First-principles data

crystal	theory	remark	segregation energy from its most stable site in bulk Ru (negative if bound) [eV]
F diffusion along the Σ13 (31-40)[0001] symmetric tilt grain boundary in hcp Ru	r2SCAN	this method missed its lab check	-1.86